Computed values

| compound | space group | case | theory | remark | result |
|---|---|---|---|---|---|
| TiN (titanium nitride) | Fm-3m, No. 225 | decohesion at a (100) layer of manganese atoms substituting for titanium, Mn coverage 2.79 nm⁻², i.e. 1 per 4 surface primitive cells, neutral supercell, 2.12 Å interplanar spacing at the cut, both fracture faces terminated by Ti and N | DFT (r2SCAN) | - | max. atomic magnetic moment (rigid opening displacement δ = 0.25 Å) 3.95 μ_B; max. atomic magnetic moment (rigid opening displacement δ = 0.38 Å) 3.96 μ_B; max. atomic magnetic moment (rigid opening displacement δ = 0.45 Å) 3.96 μ_B; max. atomic magnetic moment (rigid opening displacement δ = 0.65 Å) 3.96 μ_B; max. atomic magnetic moment (rigid opening displacement δ = 0.9 Å) 3.95 μ_B; max. atomic magnetic moment (rigid opening displacement δ = 1.4 Å) 3.93 μ_B |
| Ni (nickel) | Fm-3m, No. 225 | free-standing wire, 0.87 nm across and running along [110],, periodic cell containing 14 atoms | r2SCAN on rescaled PBEsol geometries | - | highest atom-resolved magnetic moment 0.86 μ_B; minimum atomic magnetic moment m_min (negative when opposite to the largest moment) 0.76 μ_B; net total of the atom-resolved magnetic moments (14-atom cell) 11.52 μ_B |
| CdTe (cadmium telluride) | F-43m, No. 216 | decohesion between adjacent (100) planes, interlayer spacing 1.64 Å at the cut, Te termination on one face and Cd on the other | DFT (r2SCAN) | may depend on the slab's thickness | maximum local magnetic moment at large rigid separation 0.45 μ_B |
| TaN (tantalum nitride) | Fm-3m, No. 225 | free-standing wire, 0.42 nm across and running along [110],, modeled as a periodic Ta2N2 cell of 4 atoms | RPBE on rescaled r2SCAN geometries | another spin state competes | highest atom-resolved magnetic moment 0.33 μ_B; minimum atomic magnetic moment m_min (negative when opposite to the largest moment) 0.01 μ_B; net total of the atom-resolved magnetic moments (4-atom cell) 0.68 μ_B |
| Nb3Al (triniobium aluminide) | Pm-3n, No. 223 | unsupported 0.46-nm-thick nanosheet with (100) faces, made, 3-atomic-layer film, mixed Al–Nb termination at each surface | RPBE on rescaled r2SCAN geometries | functionals differ widely on its moments | highest atom-resolved magnetic moment 0.35 μ_B; minimum atomic magnetic moment m_min (negative when opposite to the largest moment) 0.00 μ_B; net total of the atom-resolved magnetic moments (7-atom cell) 1.42 μ_B |
| VSi2 | P6222 | free-standing 0.95 nm diameter [0001] nanowire, 36 atoms per repeat, as V12Si24 | DFT (r2SCAN) | magnetic here, unlike the bulk, perhaps spuriously | highest atom-resolved magnetic moment 2.23 μ_B; minimum atomic magnetic moment m_min (negative when opposite to the largest moment) -1.72 μ_B; net total of the atom-resolved magnetic moments (36-atom cell) 2.29 μ_B |
| OsAl | Pm-3m, No. 221 | free-standing wire, 0.81 nm across and running along [111],, modeled as a periodic Al10Os10 cell of 20 atoms | RPBE on rescaled r2SCAN geometries | partly reconstructed from the ideal cut; functionals differ widely on its moments | highest atom-resolved magnetic moment 0.37 μ_B; minimum atomic magnetic moment m_min (negative when opposite to the largest moment) -0.06 μ_B; net total of the atom-resolved magnetic moments (20-atom cell) 0.54 μ_B |
| Ru | P63/mmc | cleavage through a sheet of In on Ru sites in the (0001) plane, 3.95 In per nm² or 1 per 4 primitive cells of the plane, neutral cell, cut between atomic planes 2.13 Å apart | DFT (r2SCAN) | r2SCAN probably overstates the clean faces' magnetism | max. atomic magnetic moment (rigid opening displacement δ = 0.45 Å) 0.43 μ_B; max. atomic magnetic moment (rigid opening displacement δ = 0.54 Å) 0.47 μ_B; max. atomic magnetic moment (rigid opening displacement δ = 0.65 Å) 0.50 μ_B; max. atomic magnetic moment (rigid opening displacement δ = 0.9 Å) 0.54 μ_B; max. atomic magnetic moment (rigid opening displacement δ = 1.4 Å) 0.62 μ_B; max. atomic magnetic moment (rigid opening displacement δ = 2.2 Å) 0.68 μ_B |
| TaSi2 | P6222 | free-standing 0.43 nm thick (10-11) film, 11 atomic layers, both faces Si-terminated and cut 0.67 Å above the next Si layer | RPBE on rescaled r2SCAN geometries | functionals differ widely on its moments | highest atom-resolved magnetic moment 0.26 μ_B; minimum atomic magnetic moment m_min (negative when opposite to the largest moment) 0.00 μ_B; net total of the atom-resolved magnetic moments (11-atom cell) 0.38 μ_B |
| Ti (titanium) | P63/mmc, No. 194 | free-standing wire, 1.16 nm across and running along [2-1-10],, periodic cell containing 18 atoms | RPBE on rescaled r2SCAN geometries | partly reconstructed from the ideal cut; a lower magnetic state may have been missed | highest atom-resolved magnetic moment 1.05 μ_B; minimum atomic magnetic moment m_min (negative when opposite to the largest moment) -0.81 μ_B; net total of the atom-resolved magnetic moments (18-atom cell) 3.11 μ_B |
| ScAl | Pm-3m, No. 221 | free-standing wire, 0.47 nm across and running along [100],, modeled as a periodic Al2Sc cell of 3 atoms | RPBE on rescaled r2SCAN geometries | the relaxation wasn't fully converged | highest atom-resolved magnetic moment 0.22 μ_B; minimum atomic magnetic moment m_min (negative when opposite to the largest moment) 0.02 μ_B; net total of the atom-resolved magnetic moments (3-atom cell) 0.26 μ_B |
| Re | P63/mmc | free-standing 0.22 nm thick (0001) film, 1 atomic layer | RPBE on rescaled r2SCAN geometries | the relaxation wasn't fully converged | highest atom-resolved magnetic moment 0.83 μ_B; net total of the atom-resolved magnetic moments (1-atom cell) 0.83 μ_B |
| TiSi (titanium monosilicide) | Pnma, No. 62 | decohesion between adjacent (101) planes, FeB type structure in the b < c < a setting, separation across a 0.38 Å gap, Ti/Ti terminations | DFT (r2SCAN) | r2SCAN probably overstates the clean faces' magnetism | max. atomic magnetic moment (rigid opening displacement δ = 1.4 Å) 0.68 μ_B; max. atomic magnetic moment (rigid opening displacement δ = 1.9 Å) 0.99 μ_B; max. atomic magnetic moment (rigid opening displacement δ = 2.6 Å) 1.06 μ_B; max. atomic magnetic moment (rigid opening displacement δ = 3.6 Å) 1.08 μ_B; maximum local magnetic moment at large rigid separation 1.08 μ_B |
| Ta2N (ditantalum nitride) | P-3m1, No. 164 | free-standing wire, 0.58 nm across and running along [2-1-10],, modeled as a periodic Ta4N2 cell of 6 atoms | PBEsol on rescaled r2SCAN geometries | - | highest atom-resolved magnetic moment 0.51 μ_B; minimum atomic magnetic moment m_min (negative when opposite to the largest moment) 0.00 μ_B; net total of the atom-resolved magnetic moments (6-atom cell) 1.16 μ_B |
| MoP (molybdenum phosphide) | P-6m2, No. 187 | unsupported 1.13-nm-thick nanosheet with (11-20) faces, made, slab of 7 atomic layers, ordered N adlayer (5.6 atoms/nm²) on the top surface | DFT (r2SCAN) | magnetic here, unlike the bulk, perhaps spuriously; functionals differ widely on its moments | highest atom-resolved magnetic moment 1.36 μ_B; minimum atomic magnetic moment m_min (negative when opposite to the largest moment) -0.03 μ_B; net total of the atom-resolved magnetic moments (15-atom cell) 1.82 μ_B |
| Rh (rhodium metal) | Fm-3m, No. 225 | unsupported 1.21-nm-thick nanosheet with (110) faces, made, slab of 9 atomic layers, ordered F adlayer (9.8 atoms/nm²) on the top surface | DFT (r2SCAN) | magnetic here, unlike the bulk, perhaps spuriously; functionals differ widely on its moments | highest atom-resolved magnetic moment 1.20 μ_B; minimum atomic magnetic moment m_min (negative when opposite to the largest moment) -0.14 μ_B; net total of the atom-resolved magnetic moments (10-atom cell) 2.82 μ_B |
| CoSi (cobalt monosilicide) | P213, No. 198 | unsupported 0.62-nm-thick nanosheet with (110) faces, made, 12 atomic planes, Si termination top and bottom (termination plane 0.58 Å above the next Co/Si plane), top face covered by 3.7 F/nm² in an ordered layer | DFT (r2SCAN) | magnetic here, unlike the bulk, perhaps spuriously; functionals differ widely on its moments | highest atom-resolved magnetic moment 1.03 μ_B; minimum atomic magnetic moment m_min (negative when opposite to the largest moment) -0.05 μ_B; net total of the atom-resolved magnetic moments (17-atom cell) 3.36 μ_B |
| TaP | I41md | free-standing 1.2 nm diameter [100] nanowire, 24 atoms per repeat, as Ta12P12 | PBEsol on rescaled r2SCAN geometries | functionals differ widely on its moments; another spin state competes | highest atom-resolved magnetic moment 0.19 μ_B; minimum atomic magnetic moment m_min (negative when opposite to the largest moment) -0.04 μ_B; net total of the atom-resolved magnetic moments (24-atom cell) 0.46 μ_B |
| Ag (silver) | Fm-3m, No. 225 | unsupported 1.19-nm-thick nanosheet with (111) faces, made, slab of 5 atomic layers, ordered N adlayer (6.9 atoms/nm²) on the top surface | PBEsol on rescaled r2SCAN geometries | functionals differ widely on its moments | highest atom-resolved magnetic moment 0.00 μ_B |
| Co (cobalt) | P63/mmc, No. 194 | unsupported 0.79-nm-thick nanosheet with (0001) faces, made, slab of 4 atomic layers, ordered N adlayer (9.6 atoms/nm²) on the top surface | r2SCAN on rescaled PBEsol geometries | a lower magnetic state may have been missed | highest atom-resolved magnetic moment 1.92 μ_B; minimum atomic magnetic moment m_min (negative when opposite to the largest moment) -0.06 μ_B; net total of the atom-resolved magnetic moments (9-atom cell) 13.49 μ_B |
| RuAl (ruthenium aluminide) | Pm-3m, No. 221 | decohesion between adjacent (311) planes, interlayer spacing 0.45 Å at the cut, Ru termination on one face and Al on the other | DFT (r2SCAN) | r2SCAN probably overstates the clean faces' magnetism | maximum local magnetic moment at large rigid separation 1.01 μ_B |
| HfSi2 (hafnium disilicide) | Cmcm, No. 63 | free-standing wire, 0.58 nm across and running along [001],, modeled as a periodic Hf2Si4 cell of 6 atoms | RPBE on rescaled r2SCAN geometries | a lower magnetic state may have been missed | highest atom-resolved magnetic moment 0.00 μ_B |
| NbSi2 | P6222 | free-standing 1.18 nm diameter [2-1-10] nanowire, 36 atoms per repeat, as Nb12Si24 | RPBE on rescaled r2SCAN geometries | partly reconstructed from the ideal cut; functionals differ widely on its moments; its moments gain little, and may vanish with more k-points | highest atom-resolved magnetic moment 0.14 μ_B; minimum atomic magnetic moment m_min (negative when opposite to the largest moment) -0.04 μ_B; net total of the atom-resolved magnetic moments (36-atom cell) 0.16 μ_B |